First-principles data

| Compound | Symmetry | System | Method | Remark | Specific surface energy [J/m^2] |
|---|---|---|---|---|---|
| Ru2CoNi2Al3(11-20) surface | No. 160 | thickness t = 6.1 Å | r2SCAN+rVV10 | doubtful: it includes the strain energy of another functional's geometry | 2.41 |
| PbSnSTe(010) surface | No. 8 | thickness t = 4.3 Å | PET-OMat-S (machine-learned potential) | - | 0.13 |
| PtB(100) surface | No. 139 | thickness t = 5.7 Å | LDA | doubtful: it includes the strain energy of another functional's geometry | 2.43 |
| KRhSe2 | R3m | (11-20) surface, 9.6 Å film | r2SCAN+D3(BJ) | - | 0.89 |
| Nb6Mo5Al(001) surface | No. 71 | thickness t = 6.8 Å | PET-MAD-S 1.6 (machine-learned potential) | - | 2.90 |
| Zn3Se2Te | Cc | (010) surface, 18.4 Å film | LDA | doubtful: it includes the strain energy of another functional's geometry | 0.45 |
| LiLa2O3H | Immm | (010) surface, 5.6 Å film | r²SCAN | - | 1.19 |
| AuTe2Cl(010) surface | No. 8 | thickness t = 6.0 Å | HSE | doubtful: it includes the strain energy of another functional's geometry | 0.30 |
| HfTi2Si2(100) surface | No. 127 | thickness t = 6.9 Å | HSE12s | doubtful: it includes the strain energy of another functional's geometry | 2.59 |
| Ca2CuO2Cl2(100) surface | No. 139 | thickness t = 3.8 Å | MACE-MPA-0 (machine-learned potential) | - | 0.56 |
| Ni2Ga2Al(11-20) surface | No. 164 | thickness t = 6.0 Å | GGA-PBEsol | - | 1.63 |
| ZrAg5(110) surface | No. 123 | thickness t = 4.1 Å | r²SCAN | - | 1.20 |
| ScPt2In | P4/mmm | (110) surface, 7.3 Å film | LDA | doubtful: it includes the strain energy of another functional's geometry | 1.27 |
| Co8Al(110) surface | No. 139 | thickness t = 10.5 Å | SevenNet-l3i5 (machine-learned potential) | - | 2.40 |
| Pt5Ge | C2/m | (110) surface, 4.5 Å film | r²SCAN | - | 1.55 |
| ScSeS | P-1 | (100) surface, 11.2 Å film | HSE | - | 0.65 |
| TaTcIrAl | F-43m | (110) surface, 6.5 Å film | r²SCAN | - | 2.88 |
| ScPtAl(001) surface | No. 62 | thickness t = 3.8 Å | SevenNet-l3i5 (machine-learned potential) | - | 1.32 |
| Sc4RhPd2Ga(10-10) surface | No. 166 | thickness t = 6.7 Å | r2SCAN+SOC | doubtful: it includes the strain energy of another functional's geometry | 1.56 |
| Rb2LiIrH6 | P-3m1 | (11-20) surface, 11.8 Å film | HSEsol+SOC | doubtful: it includes the strain energy of another functional's geometry | 0.32 |
| SrLaGaO4 | I4mm | (100) surface, 9.6 Å film | GGA-PBEsol | - | 1.14 |
| Cu8P(100) surface | No. 139 | thickness t = 3.8 Å | HSE | doubtful: it includes the strain energy of another functional's geometry | 1.46 |
| Pt2Ni8Ga(001) surface | No. 12 | thickness t = 10.9 Å | HSEsol | doubtful: it includes the strain energy of another functional's geometry | 2.08 |
| ZnP2(010) surface | No. 33 | thickness t = 7.6 Å | HISS | doubtful: it includes the strain energy of another functional's geometry | 1.37 |